DFT results

compound & space group & functional & result \\
\hline
Sc2Mg2AuHgZn2 & P-4m2 & r2SCAN & real dielectric function ε_1(633 nm) -2.6; dielectric loss factor ε″ at 633 nm wavelength 11 \\
Ni4Pt2Ga & P1, No. 1 & r2SCAN & resistivity–mean free path product along the worst axis 19.3 ×10⁻¹⁶ Ω m²; degree of spin polarization of the current 79 % \\